Computed values

Compound, Space group, Case, Theory, Remark, Result, measured
tetragonal CaNi2P2, "I4/mmm, No. 139", -, r2SCAN+rVV10, -, mean atomic volume 14.0 Å^3/atom, -
Cs2HfSeS2, Cmcm, -, r2SCAN+rVV10, -, formation energy per atom -1.75 eV per atom, -
trigonal K2Cd2Si2O7, "P-31m, No. 162", -, DFT-HSE06, -, theoretical lowest direct bandgap 4.78 eV, -
tetragonal Sr2CeTa2N6, "I4/mmm, No. 139", -, DFT-r2SCAN, -, static εr 38.2, -
kyawthuite (BiSbO4), C2/c, -, DFT-PBEsol, -, "PBEsol average phonon linewidth normalized by frequency at room temperature 1.6 %; lattice thermal conductivity along the least conductive direction at room temperature (BTE, PBEsol) 4.88 W/m-K; max/min anisotropy ratio of κ_lat at room temperature from Boltzmann transport calculations using the PBEsol functional 1.76; phonon thermal conductivity κph in the best heat-conducting direction at room temperature (Boltzmann transport, PBEsol functional) 8.59 W/m-K; thermal-conductivity-weighted median phonon mean free path Λ50 at room temperature (Boltzmann transport, PBEsol) 24.4 nm; directionally averaged isotopically pure lattice thermal conductivity κ_lat at room temperature from the Boltzmann transport equation with the PBEsol functional 6.40 W/m-K", -
monoclinic KNaSb2S4, "C2, No. 5", -, G0W0@r2SCAN (with r2SCAN's spin-orbit coupling added), -, theoretical lowest direct energy gap at the G0W0 level including spin–orbit interaction 2.32 eV; lowest direct bandgap relative to the fundamental bandgap (one-shot GW with spin-orbit interaction) 0.00 eV, -
hexagonal AcGe3, "P6_3/mmc, No. 194", -, DFT-r2SCAN, -, net spin moment 0.00 μB/atom, -
beta-silver telluride, -, -, r2SCAN+rVV10, -, average C_abs/V of a small sphere in water (λ = 400–700 nm) 8.6 μm² per μm³, -
hexagonal HfTi4Ta, "P6/mmm, No. 191", -, "PET-OMAD, quasi-harmonic to first order (on a structure that the potential relaxed and DFT didn't)", -, "αL (directional avg., 300 K, ML potential) 6.6 ppm/K; linear thermal expansivity α averaged over 300–1000 K with a machine-learned force field 6.8 ppm/K; average Grüneisen parameter at room temperature from a machine-learning potential 1.01; a-axis CTE at room temperature (MLIP) 7.1 ppm/K; linear thermal expansivity parallel to b at room temperature (machine-learned force field) 7.1 ppm/K; αc (300 K, MLIP) 5.4 ppm/K", -
BaMn2Sb2, P-3m1, -, DFT-r2SCAN, -, electron density-of-states effective mass 1.81 m₀; electron effective mass in the lightest direction 0.56 m₀; electron effective mass in the heaviest direction 1.20 m₀; vertical energy gap from the conduction band edge to the next band up 1.05 eV; DOS effective mass md* for holes 0.87 m₀; lowest hole effective mass in any crystal direction 0.32 m₀, -
beta-sodium aluminate, -, -, DFT-r2SCAN, -, D_calc 2.77 g/cc; ΔE vs. competing phases -107 meV atom⁻¹; energy of cohesion 5.40 eV per atom, density = 2.69 g/cm³
monoclinic Na5AuSe12, "P2_1, No. 4", -, r2SCAN+rVV10, -, formation energy per atom -0.59 eV per atom, -
tetragonal YNiN, "P4_2/mmc, No. 131", -, "PBEsol, quasi-harmonic to first order", -, "αL (directional mean, 300 K, PBEsol) 7.4 ppm/K; DFT-PBEsol average linear TEC in the range 300–1000 K 8.4 ppm/K; average Grüneisen parameter at room temperature (PBEsol) 1.31; PBEsol temperature derivative of pressure at constant volume at room temperature 3.34 MPa/K", -
Tl5SbO5, Cmc21, -, DD-r2SCANH with spin-orbit coupling, -, theoretical band-gap energy 2.40 eV, -
tetragonal LiMg3In2, "P4/mmm, No. 123", -, DFT-PBEsol, -, "ρel-ph (T = 300 K, lowest-resistivity direction) 6.32 μΩ-cm; resistivity anisotropy ρ_max/ρ_min 1.78; electron-phonon resistivity at 77 K in the Ziman approximation 1.32 μΩ-cm; relative temperature coefficient of the electron-phonon resistivity, d(ln ρ)/dT, at room temperature 0.36 % per K; Drude transport lifetime τtr at room temperature 12.1 fs; ħω_p (PBEsol) 7.39 eV", -
orthorhombic YRh2Zn3, "Cmmm, No. 65", -, DFT-r2SCAN, -, formation energy per atom -0.57 eV per atom, -
cubic Cs4Sn7Sb12, "P-43n, No. 218", -, r2SCAN+rVV10, -, formation energy per atom -0.18 eV per atom, -
tetragonal Ag3GeTe4, "I-42m, No. 121", -, linear response in PBEsol, -, electron-phonon interaction constant λ 0.35, -
RbAlTe2, C2/c, -, DFT-r2SCAN, -, D_calc 3.87 g/cc; energy of cohesion 3.19 eV per atom, -
rhombohedral AlSn2TaO6, "R3, No. 146", -, DFT-HSE06, -, mean atomic volume 17.3 Å^3/atom, -
monoclinic NaSbTe2, "Cc, No. 9", -, r2SCAN+rVV10, -, D_calc 5.11 g/cc; energy of cohesion 2.74 eV per atom, "NaSbTe2 (cubic, Fm-3m): density = 5.24 g/cm³ (calculated from lattice parameters; quenched, metastable)"
tetragonal NdZnSbO, "P4/nmm, No. 129", -, DFT-HSE06, 4f moments left out, net spin moment 0.00 μB/atom, -
orthorhombic Sr3Al2Ge2, "Immm, No. 71", -, DFT-PBEsol, -, λ × mean-squared phonon energy 83 meV²; ω_log 15.3 meV, -
tetragonal RbAlSi, "P4/nmm, No. 129", -, DFT-r2SCAN, -, "ρel-ph (T = 300 K, lowest-resistivity direction) 54.96 μΩ-cm; resistivity anisotropy ρ_max/ρ_min 265.08; phonon-limited resistivity at 77 K from the Ziman formula (r2SCAN) 10.89 μΩ-cm; r2SCAN phonon-limited TCR at room temperature 0.38 % per K; Drude momentum relaxation time at room temperature calculated with r²SCAN 13.5 fs; intraband plasma energy at the r2SCAN level 2.10 eV", -
tetragonal ZnInGaSe4, "I-4, No. 82", -, DFT-r2SCAN, -, theoretical lowest direct bandgap 1.76 eV, -
tetragonal AlS4, "I4_1/amd, No. 141", -, DFT-r2SCAN, -, net spin moment 0.00 μB/atom, -
monoclinic Na2MgSiS4, "C2, No. 5", -, DD-r2SCANH, -, DD-r²SCANH Eg(min. direct) − Eg(fundamental) 0.12 eV, -
triclinic PbNiF8, "P-1, No. 2", -, DFT-HSE06, -, theoretical lowest direct bandgap 3.91 eV, -
monoclinic NaDyTi2O6, "P2_1/m, No. 11", -, DFT-r2SCAN, -, optical permittivity ε_opt 5.53; minimum optical phonon frequency at q = 0 72 1/cm; wavenumber of the highest vibrational mode at the Brillouin zone center with TO–LO splitting 867 1/cm; average frequency ω_avg of the polar lattice vibrations 125 1/cm, -
CIPS (CuInP2S6), Cc, -, DFT-HSE06, -, theoretical band-gap energy 2.68 eV, -
rhombohedral GaO(OH) (gallium oxyhydroxide), "R3m, No. 160", substrate: TiN(111), r2SCAN+rVV10, -, in-plane strain for the best simple epitaxial match to (111)-oriented TiN 0.3 %; epitaxial strain on TiN(111) at the optimal symmetry-conserving lattice match 0.3 %; ε_misfit for the best simple lattice match to TiN(111) without symmetry breaking 0.3 %; area of the smallest interface cell matching the TiN(111) substrate to within 2% 8.00 Å², -
hexagonal Mg2Zn3Al, "P6_3/mmc, No. 194", -, DFT-r2SCAN, -, D_calc 4.53 g/cc; ΔE vs. competing phases 5 meV atom⁻¹; energy of cohesion 2.03 eV per atom; density of states at the Fermi level 0.25 per eV per atom, -